First-principles data

RPBE ΔSCF on r2SCAN+rVV10 geometries gives a surface Ru atom (bonded to 9 Ru, and to 2 C of the adsorbate; 1.1 Å below the adsorbate-free surface's top heavy atom; one of 2 alike) beside reacted PhSH (split into C6H5S (on O and Ru) and H (on Ru)) on O-precovered Ru(0001) (0.25 ML, hcp sites, 2×2) (surface coverage 0.99 nm⁻²) (remark: its lab check passed, but had no case like this; other products may be lower) an EB(Ru 3d5/2) (EF = 0, calibrated to one experimental line) of 279.65 eV and a binding energy offset of the ruthenium 3d5/2 photoemission peak from the substrate's own peak of -0.35 eV.